Computed values

Compound, Symmetry, System, Method, Remark, Result, measured
Ni2YGeP, No. 107, -, DFT (LDA), -, DOS within ~0.2 eV of E_F 0.430 states/eV per atom, -
V8Pt, I4/mmm, -, WC, -, DOS within ~0.2 eV of E_F 1.024 states/eV per atom, -
Ti2O, No. 63, -, DFT (LDA), -, DOS within ~0.2 eV of E_F 0.456 states/eV per atom, -
AlIn3N3P, No. 156, -, DFT-PBEsol, -, DOS within ~0.2 eV of E_F 0.114 states/eV per atom, -
ZrWSe4, P2/m, -, vdW-DF3-opt2, -, DOS within ~0.2 eV of E_F 0.539 states/eV per atom, -
VRh, Cmmm, +1.5% biaxial strain in the (100) plane, DFT-r2SCAN, -, DOS within ~0.2 eV of E_F 0.534 states/eV per atom; average v_F 3.159 10⁵ m/s; energy relative to the unstrained structure 6.736 meV/atom; average in-plane stress (σ_xx + σ_yy)/2 (tensile > 0) 5.348 GPa, -
PdF3, No. 167, -, DFT-r2SCAN, -, DOS within ~0.2 eV of E_F 0.565 states/eV per atom, -
Al5N2As3, No. 160, -, r2SCAN-L, -, DOS within ~0.2 eV of E_F 0.068 states/eV per atom, -
GaNiPtHf, No. 216, -, DFT-HSE06, -, DOS within ~0.2 eV of E_F 0.450 states/eV per atom; average v_F 5.406 10⁵ m/s, -
In2Ir, No. 140, -, vdW-DF-cx, doubtful, DOS within ~0.2 eV of E_F 0.530 states/eV per atom, -
Ga2Au3Sr, No. 191, -, DFT-r2SCAN, -, DOS within ~0.2 eV of E_F 0.425 states/eV per atom; free-carrier plasma energy averaged over all directions 5.817 eV; Drude plasma frequency for light polarized in the basal plane 4.627 eV; c-axis Drude plasma frequency 7.660 eV; ρ × λ (directional average) 13.14 10⁻¹⁶ Ω m²; (ρλ)_ab 16.34 10⁻¹⁶ Ω m², -
PdPtFeNb, No. 119, -, mBEEF, -, DOS within ~0.2 eV of E_F 0.617 states/eV per atom; average v_F 3.148 10⁵ m/s; spin polarization ratio near the Fermi energy -48.40 %; largest atomic spin magnetic moment 2.543 μ_B, -
ScPt2Zn, P4/mmm, -, MS-PBEl, -, DOS within ~0.2 eV of E_F 0.265 states/eV per atom; average v_F 7.674 10⁵ m/s, -
Hf2GeN, No. 194, +2.4% biaxial strain in the (0001) plane, rev-vdW-DF2, -, DOS within ~0.2 eV of E_F 0.402 states/eV per atom; average in-plane stress (σ_xx + σ_yy)/2 (tensile > 0) 4.428 GPa, -
AlCu, No. 6, -, r2SCAN+SOC, -, DOS within ~0.2 eV of E_F 0.264 states/eV per atom, -
body-centered cubic V, -, +0.75% uniaxial strain along [111], TASK, "doubtful: the average over energy may be far from the value at the Fermi level itself, and can even change the other way", DOS within ~0.2 eV of E_F 1.602 states/eV per atom, -
hexagonal Sb2Te, No. 164, -0.75% biaxial strain in the (10-10) plane, r2SCAN+D4, -, DOS within ~0.2 eV of E_F 0.076 states/eV per atom, -
Ta2Mo2CN, P-3m1, -, WC, -, DOS within ~0.2 eV of E_F 0.557 states/eV per atom, -
Ru3Ti, No. 221, -, DFT-HSE06, -, DOS within ~0.2 eV of E_F 0.860 states/eV per atom; average v_F 5.873 10⁵ m/s, -
GaAl2PBi2, P3m1, on the lattice of GaAl2PSb2, DFT (LDA), -, DOS within ~0.2 eV of E_F 0.079 states/eV per atom, -
delafossite CoPdO2, -, "+1.5% uniaxial strain along [1-100], other dimensions held", mTASK, -, DOS within ~0.2 eV of E_F 0.115 states/eV per atom, -
Cu4TiMg, No. 65, -, rMS-RPBEl, -, DOS within ~0.2 eV of E_F 0.422 states/eV per atom, -
MgSrBa, No. 74, -, MS-PBEl, -, DOS within ~0.2 eV of E_F 1.326 states/eV per atom, -
ordered GeSe0.5Te0.5, No. 122, -, MGGAC, -, DOS within ~0.2 eV of E_F 0.412 states/eV per atom, -
1T-TaS2, -, -, HSE06+D3(BJ), -, DOS within ~0.2 eV of E_F 0.391 states/eV per atom; average v_F 6.602 10⁵ m/s, -
InAu2Hf, No. 123, -, DFT-HSE06, -, DOS within ~0.2 eV of E_F 0.501 states/eV per atom; average v_F 6.179 10⁵ m/s; Voigt–Reuss–Hill shear modulus 12.04 GPa; E_Hill 34.76 GPa; C11 110.4 GPa; C12 93.09 GPa, -
hexagonal Mn3Ge, -, -2.25% uniaxial strain along [0001], BLYP, -, DOS within ~0.2 eV of E_F 1.387 states/eV per atom; spin polarization ratio near the Fermi energy -20.49 %; largest atomic spin magnetic moment 2.038 μ_B, "unstrained Mn3Ge (hexagonal, P63/mmc): ordered moment 2 μB (for Mn, neutron diffraction)"
MoNb3CN2, No. 44, -, DFT-r2SCAN, -, DOS within ~0.2 eV of E_F 0.362 states/eV per atom, -
Mn2PbO6, No. 162, -, DFT-PBEsol, not the ground state, DOS within ~0.2 eV of E_F 0.420 states/eV per atom; spin polarization ratio near the Fermi energy 59.69 %; Voigt–Reuss–Hill shear modulus 71.04 GPa; E_Hill 175.6 GPa; C11 285.8 GPa; C12 103.1 GPa, -
anti-NiAs-type RhB, -, -, MS-PBEl, -, DOS within ~0.2 eV of E_F 0.122 states/eV per atom, -
Sr3InO, Pm-3m, -1% biaxial strain in the (001) plane, revTPSS, -, DOS within ~0.2 eV of E_F 0.920 states/eV per atom; energy relative to the unstrained structure 0.646 meV/atom; average in-plane stress (σ_xx + σ_yy)/2 (tensile > 0) -0.396 GPa, -
NiMn2Cr, No. 123, -, DFT-PBEsol, doubtful, DOS within ~0.2 eV of E_F 0.902 states/eV per atom; average v_F 2.076 10⁵ m/s; spin polarization ratio near the Fermi energy -50.37 %; Voigt–Reuss–Hill shear modulus 79.18 GPa; E_Hill 206.6 GPa; C11 227.6 GPa, -